Simulation summary

With r2SCAN, we obtain for Ru segregated at the Σ9 (114)[1-10] symmetric tilt grain boundary in bcc Mo (substitutional at a Mo site 2.6 Å from the GB plane, one solute per 0.84 nm²) (remark: this method missed its lab check) a dopant or impurity segregation energy, bulk Mo substitutional site as zero (negative if trapped) of -0.30 eV.